Calculated properties

[r2SCAN molecular dynamics] silicon carbide (space group F-43m), C primary knock-on atom (PKA), 4-fold coordinated by Si, 184 atoms in the cell, 0 K, knock-on direction ≈3° from [111] and 68° from an outward bond vector, Si atom 3.2 Å ahead and 1.6 Å off that line: maximum excursion d_max of the primary knock-on atom (PKA) following a recoil of 11.9 eV = 1.63 Å, maximum excursion d_max of the primary knock-on atom (PKA) following a recoil of 14.3 eV = 1.85 Å, maximum excursion d_max of the primary knock-on atom (PKA) following a recoil of 17.2 eV = 2.97 Å, maximum excursion d_max of the primary knock-on atom (PKA) following a recoil of 18.8 eV = 3.25 Å, maximum excursion d_max of the primary knock-on atom (PKA) following a recoil of 20.6 eV = 4.13 Å, maximum excursion d_max of the primary knock-on atom (PKA) following a recoil of 22.6 eV = 5.99 Å
[r2SCAN molecular dynamics] silicon (space group Fd-3m), Si primary knock-on atom (PKA), [-0.17 -0.23 1] recoil in a 144-atom cell at 0 K, 4-fold Si coordination, launched 39° from the vector to a bonded neighbour, initial line of flight passing 1.5 Å from the Si atom 1.8 Å ahead: maximum excursion d_max of the primary knock-on atom (PKA) following a recoil of 6.91 eV = 1.28 Å, maximum excursion d_max of the primary knock-on atom (PKA) following a recoil of 9.95 eV = 2.30 Å, maximum excursion d_max of the primary knock-on atom (PKA) following a recoil of 11.9 eV = 3.01 Å, maximum excursion d_max of the primary knock-on atom (PKA) following a recoil of 14.3 eV = 3.39 Å, maximum excursion d_max of the primary knock-on atom (PKA) following a recoil of 17.2 eV = 3.68 Å, maximum excursion d_max of the primary knock-on atom (PKA) following a recoil of 18.8 eV = 4.07 Å
[r2SCAN molecular dynamics] MgO (space group Fm-3m), recoiling O atom, bonded to 6 Mg, 184-atom cell at 0 K, kicked along [-0.24 -0.73 1], 37° from pointing at a bonded neighbour, on a line that passes 0.7 Å from the O atom 2.9 Å ahead: maximum excursion d_max of the primary knock-on atom (PKA) following a recoil of 11.9 eV = 1.36 Å, maximum excursion d_max of the primary knock-on atom (PKA) following a recoil of 17.2 eV = 1.85 Å, maximum excursion d_max of the primary knock-on atom (PKA) following a recoil of 20.6 eV = 2.27 Å, maximum excursion d_max of the primary knock-on atom (PKA) following a recoil of 22.6 eV = 2.83 Å, maximum excursion d_max of the primary knock-on atom (PKA) following a recoil of 24.8 eV = 3.31 Å
[r2SCAN molecular dynamics] ordered Si0.5Ge0.5 (space group F-43m), Si primary knock-on atom (PKA), 144-atom simulation box at 0 K, 4 bonded Ge neighbours, impulse along [0.27 -0.77 1] at 48° to the direction towards one of them, Si atom 3.8 Å forward along the recoil axis and 1.0 Å off it: maximum excursion d_max of the primary knock-on atom (PKA) following a recoil of 6.91 eV = 2.40 Å, maximum excursion d_max of the primary knock-on atom (PKA) following a recoil of 8.29 eV = 2.79 Å, maximum excursion d_max of the primary knock-on atom (PKA) following a recoil of 9.95 eV = 3.29 Å, maximum excursion d_max of the primary knock-on atom (PKA) following a recoil of 10.9 eV = 3.80 Å, maximum excursion d_max of the primary knock-on atom (PKA) following a recoil of 11.9 eV = 5.00 Å
[r2SCAN molecular dynamics] silica, Si primary knock-on atom (PKA), α-quartz phase, primary knock-on atom with 4 bonds to O, 180 atoms, T = 0 K, initial velocity along [0.5 0.5 -1 -0.51] at 36° to one of its bond vectors, aimed 0.7 Å off the O atom 3.4 Å ahead: maximum excursion d_max of the primary knock-on atom (PKA) following a recoil of 39.1 eV = 3.44 Å, maximum excursion d_max of the primary knock-on atom (PKA) following a recoil of 42.8 eV = 4.20 Å
[r2SCAN molecular dynamics] silicon nitride, Si primary knock-on atom (PKA), β-Si3N4 lattice, 182 atoms, T = 0 K, primary knock-on atom with 4 bonds to N, launched along [0.23 0.03 -0.26 1] at 60° to the vector to a bonded neighbour, aimed to miss the N atom 3.4 Å ahead by 1.2 Å: maximum excursion d_max of the primary knock-on atom (PKA) following a recoil of 32.6 eV = 3.28 Å, maximum excursion d_max of the primary knock-on atom (PKA) following a recoil of 35.7 eV = 4.00 Å
[r2SCAN molecular dynamics] Si2N2O, recoiling O atom, sinoite structure, axes c < b < a, bonded to 2 Si, 200-atom cell at 0 K, kicked about 3° off the line of one of its bonds, away from that neighbour, 29° from pointing at a bonded neighbour, 99° from the c axis, on a line that passes 0.5 Å from the N atom 2.7 Å ahead: maximum excursion d_max of the primary knock-on atom (PKA) following a recoil of 11.9 eV = 1.28 Å, maximum excursion d_max of the primary knock-on atom (PKA) following a recoil of 14.3 eV = 1.50 Å, maximum excursion d_max of the primary knock-on atom (PKA) following a recoil of 17.2 eV = 1.82 Å, maximum excursion d_max of the primary knock-on atom (PKA) following a recoil of 18.8 eV = 2.13 Å, maximum excursion d_max of the primary knock-on atom (PKA) following a recoil of 20.6 eV = 3.23 Å
[r2SCAN molecular dynamics] aluminum nitride (space group P6_3mc), N primary knock-on atom (PKA), wurtzite phase, primary knock-on atom with 4 Al nearest neighbors, 192-atom simulation cell, T = 0 K, initial velocity toward one of them ~3° off the bond, 3° from the vector to a nearest neighbor and 71° from the c-axis, aimed 0.1 Å wide of the Al atom 1.9 Å ahead: maximum excursion d_max of the primary knock-on atom (PKA) following a recoil of 11.9 eV = 1.12 Å, maximum excursion d_max of the primary knock-on atom (PKA) following a recoil of 14.3 eV = 1.23 Å, maximum excursion d_max of the primary knock-on atom (PKA) following a recoil of 17.2 eV = 1.33 Å, maximum excursion d_max of the primary knock-on atom (PKA) following a recoil of 20.6 eV = 1.42 Å, maximum excursion d_max of the primary knock-on atom (PKA) following a recoil of 24.8 eV = 1.52 Å, maximum excursion d_max of the primary knock-on atom (PKA) following a recoil of 29.7 eV = 1.63 Å
[r2SCAN molecular dynamics] HfO2, recoiling O atom, monoclinic baddeleyite structure, axes a < b < c, β = 99°, bonded to 4 Hf, 192-atom cell at 0 K, kicked about 3° off [001], 50° from pointing at a bonded neighbour, on a line that passes 0.2 Å from the O atom 2.6 Å ahead (remark: may be off, as a trajectory didn't conserve energy well): maximum excursion d_max of the primary knock-on atom (PKA) following a recoil of 20.6 eV = 2.74 Å
[r2SCAN molecular dynamics] aluminum oxide, Al primary knock-on atom (PKA), corundum lattice, primary knock-on atom with 6 bonds to O, 190-atom simulation cell at 0 K, initial velocity along [0.57 0.43 -1 -0.31], 3° off the direction of a bond partner, impact parameter 0.1 Å for the O atom 1.9 Å ahead: maximum excursion d_max of the primary knock-on atom (PKA) following a recoil of 11.9 eV = 0.75 Å, maximum excursion d_max of the primary knock-on atom (PKA) following a recoil of 17.2 eV = 0.85 Å, maximum excursion d_max of the primary knock-on atom (PKA) following a recoil of 20.6 eV = 0.91 Å, maximum excursion d_max of the primary knock-on atom (PKA) following a recoil of 24.8 eV = 0.97 Å, maximum excursion d_max of the primary knock-on atom (PKA) following a recoil of 29.7 eV = 1.04 Å, maximum excursion d_max of the primary knock-on atom (PKA) following a recoil of 35.7 eV = 1.12 Å